| Compound | Space group | System | Method | Remark | Result |
|---|---|---|---|---|---|
| perovskite GdScO3 | - | (110) film at 0% biaxial strain, space group P-1, pseudocubic axes a ≤ b | PBEsol | not checked against measurements | a-axis lattice constant 3.937 Å; lattice parameter b 3.942 Å; unit-cell dimension c 3.939 Å; cell volume per formula unit 61.09 Å³; mean interoctahedral B–X–B bond angle 141.2 degrees; largest deviation of α, β or γ from 90° 1.5 degrees |
| In substituting for Al near the a-Al2O3/a-InGa3Zn2O8 interface | - | 2.3 Å from interface 2 in a-Al2O3, coordinated by 4 O | TASK | one site in one model; one charge is only metastable; the glass itself may hold the carrier; the same calculation in HSE06 missed its lab check | E(+1/0) − EV, with EV of amorphous InGa3Zn2O8 0.14 eV |
| amorphous indium gallium zinc oxide with an atomic ratio of In:Ga:Zn = 2:3:1 | - | O atom (bonded to 2 Ga and 1 Zn at 1.88 to 1.98 Å), undefected host, quenched structure no. 8 | LAK on r²SCAN geometries | such values missed their lab check; a learned potential made the glass | C_Q(¹⁷O) 4.97 MHz |
| HBr(ads) → Br(ads) + H(ads) on Mo3Si(110) (Si termination) with 7.4 Br nm⁻² preadsorbed | - | periodic surface cell of 1.35 square nanometres | RPBE//rev-vdW-DF2 | not checked against measurements | energy of reaction with all species adsorbed separately 0.51 eV |
| elementary step Zr(CH3)Br3(ads) + H(ads) → ZrBr3(ads) + CH4(ads) on D023-ZrAl3(110) (Al termination) | - | - | optB88-vdW//rev-vdW-DF2 | the same calculation in rev-vdW-DF2 missed its lab check | ETS − EIS, with the reactants adsorbed separately as the initial state 0.98 eV |
| amorphous In-Zn oxide (In:Zn = 1:3) | - | O atom (bonded to 2 In and 2 Zn; 3.14 Å from the defect) at an O vacancy holding one H (charge -1; as H on metal; the missing O was bonded to 1 In and 3 Zn; nearest metals In at 1.5 Å, Zn at 1.8 Å, Zn at 1.9 Å, Zn at 2.2 Å and In at 3.3 Å) | LAK on r²SCAN geometries | such values missed their lab check; a learned potential made the glass; it may ionize in a larger cell; metals trap two of the electrons, and in HSE06 such forms are almost never as stable as charge +1 | C_Q(¹⁷O) 1.52 MHz |
| tungsten | Pm-3n | migration of the Br interstitial, highest saddle point for 3D diffusion, Br coordinated by 5 W, host W displaced from lattice sites | r2SCAN | rough, from a coarse k-mesh | V_rel 23.4 Å³ |
| an O vacancy near the interface of HfO2 on In-terminated InP(001) | - | 2.1 Å into the amorphous HfO2 from interface 1, the upper cation-terminated (001) face of InP against HfO2, at a site bonded to 3 Hf | r2SCAN | one site in one model; a metastable level in HSE06; includes a wider rearrangement of the stack; the carrier is trapped on other atoms nearby; not converged with the cell's size; the same calculation in HSE06 missed its lab check | defect transition level (+1/0) above EV of InP 0.67 eV |
| amorphous In-Ga-Zn oxide (In:Ga:Zn = 1:1:2) | - | O atom (neighbours Zn at 1.88 Å (which has 3 O), Zn at 1.99 Å (4 O), In at 2.25 Å (6 O), In at 2.53 Å (5 O); 2.4 Å from the defect) at an O vacancy (charge +2; the missing O was bonded to 1 Ga and 3 Zn; nearest metals Zn at 2.1 Å, Zn at 2.3 Å, Ga at 2.9 Å, Zn at 2.9 Å and Zn at 3.4 Å) | r²SCAN with a full core hole | such values missed their lab check; a learned potential made the glass | O K-edge XANES onset shift (same atom, with defect minus without) -0.06 eV; ΔE_centroid (O K-edge XAS, relative to the same atom without the defect) -0.17 eV |
| single interstitial Sb atom in a-W36Si14N50 | - | initial guess: largest voids, structure relaxed, mean across sites | RPBE on r²SCAN geometries | not checked against measurements; a learned potential made the glass; the glass settled further at some sites | E_sol (ref. bulk Sb) 1.52 eV |
| clean Si(001)-(2×1) surface | - | band of the antisymmetric Ge-H stretch of GeH2 bonded to Ge (one mode per cell) at the reacting site after the step Ge2H6(g) → Ge2H5* + H* (at neighbouring atoms of two dimers in one row (bare Si and bare Ge)), slab model with a cell area of 2.4 nm² | r²SCAN+rVV10 | not checked against measurements; the product may have lower forms | IR intensity per cell with the field normal to the surface 0.4 km/mol |
| gaseous CoCp(PF3) | - | name: (cyclopentadienyl)(trifluorophosphine)cobalt | PBE0-D3(BJ)//ωB97X-D3(BJ) | not checked against measurements; a ground state's spin is unsure | adiabatic ionization energy 7.15 eV |
| the reaction MoBr4* → MoBr3* + Br* on Si-terminated hexagonal MoSi2(10-11) | - | - | RPBE//rev-vdW-DF2 | this method puts whole depositions too far uphill; the surface itself rearranges | energy of reaction with all species adsorbed separately -0.56 eV |
| 8-formula-unit SrTiO3 perovskite supercell with 1 Nd substituted for Sr and 1 Al for Ti | - | one quasi-random structure, cell and atomic positions fully optimized | PBEsol | not checked against measurements | ΔE vs. 0.875 SrTiO3 (perovskite) + 0.125 NdAlO3 (perovskite) 37.2 meV per formula unit |
| amorphous In-Ga-O with In:Ga = 1:5 | - | Ga atom (bonded to 4 O; 2.33 Å from the defect) at interstitial H (charge -1; as a hydroxyl; nearest metals Ga at 2.2 Å, Ga at 2.3 Å, Ga at 2.3 Å, Ga at 2.6 Å and Ga at 2.7 Å) | LAK on r²SCAN geometries | such values missed their lab check; a learned potential made the glass; metals trap two of the electrons, and in HSE06 such forms are almost never as stable as charge +1; includes a lasting rearrangement of the glass | gallium-71 quadrupolar coupling C_Q -18.6 MHz |
| monolayer GaSe-type AlTe on a polar α-In2Se3-type In2S3 monolayer | - | polarization away from AlTe (GaSe prototype), AlTe on the sixfold surface of the polar layer, 1×1 on 1×1 supercells, polar layer strained to fit | optB86b-vdW | not checked against measurements; rough, as the gap is nearly or fully closed | valence band edge of GaSe-type AlTe relative to the vacuum below the polar layer -4.811 eV; conduction band edge of GaSe-type AlTe relative to the vacuum below the polar layer -3.014 eV |
| adsorbate-free amorphous Al2O3 | - | one impact of a neutral 25 eV Ar atom, normal incidence, impact line 0.79 Å from an O atom 0.6 Å below the top and 0.88 Å from an Al atom 1.2 Å below the top, slab at 0 K, at peak force on the projectile | r²SCAN molecular dynamics | one trajectory, not a mean; a learned potential made the glass | force F exerted on the projectile 28.3 eV/Å; distance from the impinging particle to its closest aluminum neighbor 1.62 Å; projectile depth below the topmost host atom (negative if above) -0.14 Å; projectile kinetic energy 4.54 eV |
| one In atom on free-standing pristine graphene, at 6% biaxial tension | - | where it lands | r²SCAN+rVV10 | this method missed its lab check | absolute out-of-plane displacement from the sheet mid-plane 2.38 Å |
| amorphous In-Ga oxide (In:Ga = 2:1) | - | O atom (bonded to 2 In and 2 Ga; 3.58 Å from the defect) at an O vacancy holding two H (charge +2; as one H on metal and a hydroxyl; the missing O was bonded to 4 In; nearest metals In at 2.1 Å, In at 2.2 Å, In at 2.5 Å, In at 2.6 Å and Ga at 3.6 Å) | r2SCAN | not checked against measurements; a learned potential made the glass; without the cell's charged background, about 0.2 eV higher per unit of positive charge; with the core hole its sign may differ | initial-state O 1s core-level binding energy shift relative to the O average in the defect-free film 0.17 eV; initial-state chemical shift of the O 1s XPS binding energy from the same atom's defect-free value 0.12 eV |
| single Rh adatom on monolayer WS2 | - | - | r²SCAN+rVV10 | - | nearest-neighbor S distance at the saddle point of the minimum-barrier hop 2.25 Å; adatom height at the transition state of the easiest hop, relative to the clean surface's outermost atom 1.52 Å; QTAIM (Bader) charge at the saddle point of the lowest-barrier hop 0.28 e; magnitude of the adatom's Hirshfeld spin moment at the transition state of the lowest-barrier hop 0.91 μ_B |
| surface obtained by adding 4.8 H atoms per nm² to bare Mo(110) | - | recoil ejection of MoH from the surface, MoH kicked as a unit along the outward surface normal, shared ligands included, 10 Mo-Mo, 1 Mo-H and 2 H-Mo surface bonds, Mo 1.10 Å below the topmost atom, 0.84 nm² supercell, T = 0 K, one 7.958 eV recoil trajectory, fragment taken as the kicked atoms with whatever ligands clung to them, less any lost | r²SCAN molecular dynamics | - | elevation gain of the departing fragment at 150.39 fs 3.52 Å; elevation gain of the departing fragment at 198.79 fs 4.00 Å |
| baddeleyite-type hafnium oxide | - | In-F pair (InHf–FO), charge +1, spin 1/2, on the O site with 3 Hf at a mean 2.08 Å, about C1 symmetry, nucleus: In with 6 O at 2.09 to 2.31 Å and 1 F at 2.38 Å, part of the defect, 2.2 Å from the atom with the most spin | r²SCAN on HSE06 geometries | the isotropic part lacks core polarization | indium-115 isotropic HFC constant -89.1 MHz; ¹¹⁵In anisotropic HF coupling A_aniso (A∥ = A_iso + 2A_aniso) -1.52 MHz |
| low quartz (silica) | - | F-Zr pair (F_i–Zr_Si), charge 0, spin 1/2, about C1 symmetry, nucleus: Si with 4 O at 1.61 to 1.63 Å, 3.53 Å from the atom with the most spin | DD-PBE0 on HSE06 geometries | the isotropic part lacks core polarization | ²⁹Si isotropic hyperfine coupling constant -0.07 MHz; silicon-29 dipolar hyperfine coupling constant (A∥ − A_iso)/2 -0.36 MHz |
| orthorhombic Pca2_1 HfO2:Sr (3.12% of cation sites) with compensating vacancies on 1.56% and additional uncompensated vacancies on 3.12% of the O sites | - | zero stress, single Hf31SrO61 SQS, homogeneous polarization switching via Pbcm, O ions crossing the cation planes | PBEsol | not checked against measurements | ferroelectric switching barrier 157.7 meV per formula unit; energy of the switched state referenced to the as-built state, dopants staying on the same sites 12.9 meV per formula unit; ferroelectric polarization Ps along c, half of the total reversal 2P_s 65.6 μC/cm² |
| N2 adsorbed on PF3-precovered Ir(111) with 2.9 PF3 per nm² | - | periodic surface cell of 1.03 square nanometres | optB88-vdW//rev-vdW-DF2 | the same calculation in rev-vdW-DF2 missed its lab check on clean surfaces | ΔE_ads (negative for stable adsorption) -0.63 eV; adsorption energy difference from the bare surface (positive if weaker) -0.03 eV |
| titanium carbide | Fm-3m | interstitial Re atom (Re_i) | RPBE on r²SCAN geometries | not checked against measurements; it pushes an atom of Ti off its site | solution energy of Re relative to bulk Re 8.58 eV |
| amorphous indium gallium zinc oxide with an atomic ratio of In:Ga:Zn = 1:4:1 | - | O atom (bonded to 2 Ga and 2 Zn; 2.59 Å from the defect) at an O vacancy holding one H (charge -1; as H on metal; the missing O was bonded to 2 Ga and 1 Zn; nearest metals Ga at 1.5 Å, Ga at 1.5 Å, Zn at 2.1 Å, Zn at 3.5 Å and Zn at 3.6 Å) | r2SCAN | not checked against measurements; a learned potential made the glass; metals trap two of the electrons, and in HSE06 such forms are almost never as stable as charge +1; without the cell's charged background, about 0.2 eV higher per unit of positive charge; with the core hole its sign may differ | initial-state O 1s core-level binding energy shift relative to the O average in the defect-free film 0.01 eV; initial-state chemical shift of the O 1s XPS binding energy from the same atom's defect-free value -0.06 eV |
| zirconium silicate | I41/amd | vacancy-La pair (VO–LaZr), ground-state configuration in each charge state | HSE06 | not checked against measurements | transition level ε(-1/-2) measured from the VBM 6.28 eV; pressure coefficient of ε(-1/-2) − EV 18 meV/GPa; pressure coefficient of the depth of the (-1/-2) charge transition level below the conduction band edge 10 meV/GPa |
| TS3 (aqueous Si–O cleavage by OH⁻, SiF3-OSi(OH)3 cluster model of SiO2) | - | 4 further explicit waters, etchant at 1 mol/L, associative path; at this point: Si-O forms | B3LYP-D4/C-PCM | - | length of the Si–O bond to the leaving group 1.692 Å; magnitude of the imaginary vibrational frequency 78 1/cm; incipient Si–O bond length 3.003 Å; ∠(forming bond, bond to LG) 83 degrees |
| Be-substituted ZnO in the layered hexagonal phase, kept flat, with Be at 8.33% cation-site occupancy | - | epitaxially strained to the (0001) plane of the wurtzite phase at -1% biaxial strain, single Zn44Be4O48 SQS | r²SCAN+rVV10 | - | average Bader charge per Zn atom 1.30 e; average Bader charge per Be atom 1.75 e; average Bader charge per O atom -1.33 e |
| Th diffusion along the coincidence interface of Ir(111) with N-terminated wurtzite AlN(000-1) | - | 4:3 coincidence cell, rotation angle 30°, AlN strained by 1% and 1% | r2SCAN | this method missed its lab check; an idealized interface; may depend on the cell's width | migration energy of the Th interstitial or interstitialcy along [-101] 2.06 eV; migration energy of the Th interstitial or interstitialcy along [1-21] 2.06 eV |
| amorphous indium gallium zinc oxide with an atomic ratio of In:Ga:Zn = 3:2:1 | - | O atom (bonded to 2 Ga and 1 Zn; 3.05 Å from the defect) at interstitial H (charge -1; as a hydroxyl; nearest metals Zn at 2.2 Å, Zn at 2.4 Å, Zn at 2.5 Å, In at 3.0 Å and In at 3.1 Å) | HSE06 on r²SCAN geometries | such values missed their lab check; a learned potential made the glass; the structure isn't a minimum in HSE06; it may ionize in a larger cell; metals trap two of the electrons, and in HSE06 such forms are almost never as stable as charge +1 | C_Q(¹⁷O) 6.04 MHz |